| Formula | Symmetry | Case | Method | Remark | Result |
|---|---|---|---|---|---|
| BaSrHf2O6 | Pm, #6 | - | MACE-MPA-0 (machine-learned potential) | - | average volume per atom 21.9 Å3/atom |
| V4CoRu3 | Im-3m, #229 | - | PET-OMat-S (machine-learned potential) | - | formation energy from the elements -0.18 eV/atom |
| LaRhGa(10-10) surface | P-62m, #189 | 12.3 Å thick | r2SCAN+SOC | - | work function Φ 2.52 eV |
| TiFe2Al5 | I4/mmm, #139 | - | LDA | - | calculated band gap 0.00 eV |
| La3YIn4 | P4/mmm | Ag substituting for In (8-fold site), 1 in 16 | PBEsol | - | near-Fermi-level density of states (DOS, window half-width ≈ 0.4 eV) 0.765 states/eV per atom |
| Nb2VS6 | P-31m | - | rVV10 | - | near-Fermi-level density of states (DOS, window half-width ≈ 0.4 eV) 0.562 states/eV per atom; electron spin polarization in an energy window around E_F 15.44 %; Hill shear modulus 29.71 GPa; Hill Young's modulus E_H 72.89 GPa; highest zone-center phonon frequency of the computed cell 373.1 cm^-1; highest spin magnetic moment among all atomic sites 1.132 Bohr magnetons |
| Ag3Zn3Ga2 | C2/m, #12 | - | PET-OMAD-S (machine-learned potential) | doubtful: it relaxed to a cell whose proportions differ from the given one's by over 8% | average volume per atom 15.8 Å3/atom |
| V8W(101) surface | I4/mmm, #139 | 5.7 Å thick | HSE06 | - | near-Fermi-level density of states (DOS, window half-width ≈ 0.2 eV) 0.780 states/eV per atom |
| TaNb2Mo3 | Cmm2 | Zr substituting for Ta, 1 in 4 | PET-OMAD-S (machine-learned potential) | - | energy of substitution 0.57 eV |
| Co2GaGe2(0001) surface | P-3m1, #164 | 18.9 Å thick | HSE06 | doubtful: it includes the strain energy of another functional's geometry | surface energy σ 1.32 J m⁻² |
| ScPtSn | F-43m | - | r2SCAN | - | a 6.385 Å; ρ 9.152 g/cm³; average distance from each atom to its closest neighbor 2.765 Å; min. internuclear distance 2.765 Å |
| RuBiAs(010) surface | P21/c, #14 | 6.4 Å thick | SG4 | - | work function Φ 4.22 eV |